## VMgO₃ (Cmcm, no. 63), Sb incorporated on the Mg sublattice, substitution level 1/6
r2SCAN+rVV10 results
substitution energy: 5.8 eV

## Mn₂MoB₄ (100) surface (Immm, no. 71), t_film = 7.5 Å
r²SCAN results
density of states within about 0.2 eV of the Fermi level: 0.334 states/eV per atom
spin polarisation near the Fermi level: -11.28 %
largest spin moment on one atom: 3.083 μB

## gamma titanium aluminide, Mg incorporated on the Al sublattice, with 25% magnesium
PBEsol+DMFT results
largest lasting moment of a d shell in the paramagnet: 0.389 μB
largest instantaneous moment of a d shell: 1.703 μB

## AgAuLa₂Mg₄ (110) surface (Amm2, no. 38), t_film = 6.0 Å
WC results
remark: doubtful
density of states within about 0.2 eV of the Fermi level: 0.842 states/eV per atom

## Co₂PrSi₂ (I4/mmm, no. 139)
LDA+U results
density of states within about 0.2 eV of the Fermi level: 3.374 states/eV per atom
spin polarisation near the Fermi level: 41.93 %
largest spin moment on one atom: 0.463 μB

## InPd₃ (0001) surface (P6₃/mmc, no. 194), t_film = 6.8 Å
rev-vdW-DF2 results
remark: doubtful: it includes the strain energy of another functional's geometry
surface energy: 1.4 J/m²

## CuNiRu₂ (P4/mmm, no. 123), Mn incorporated on the Cu sublattice, substitution level 1/9
WC results
remark: doubtful: it includes the strain energy of another functional's geometry
substitution energy: -0.7 eV

## La4AgGa (P4/mcc), Ba substituting for La, 1 in 16
PET-MAD-S 1.6 (machine-learned potential) results
remark: doubtful: it relaxed to a cell whose proportions differ from the given one's by over 8%
substitution energy: 0.3 eV

## PdCoV₂ (P4/mmm, no. 123)
SevenNet-l3i5 (machine-learned potential) results
volume: 13 Å³ per atom

## BaSr2Fe2PbO9 (P-3m1)
r²SCAN results
density of states within about 0.4 eV of the Fermi level: 0.105 states/eV per atom
spin polarisation near the Fermi level: 76.41 %
largest spin moment on one atom: 3.444 μB

## TlCrOsO6 (P312), (11-20) surface, 10.2 Å film
HSE06 results
remark: doubtful: it includes the strain energy of another functional's geometry
surface energy: -0.2 J/m²

## SnHfS₄ (C2/c, no. 15)
rVV10 results
bulk modulus: 36 GPa

## Sc2Pd3Sn2 (R3m), neutral Sc vacancy (11-fold site), 28-atom cell, from the pure elements
PBEsol results
formation energy: 3.1 eV

## Li₂MgSiS₄ (I4̄2m, no. 121)
PBEsol results
formation energy: -1.2 eV per atom

## GaRh₂Ta (110) surface (P4/mmm, no. 123), t_film = 8.1 Å
HSE03+SOC results
computed band gap: 0.0 eV

## Al₆PdLa₂ (P3̄m1, no. 164)
LDA results
computed band gap: 0.0 eV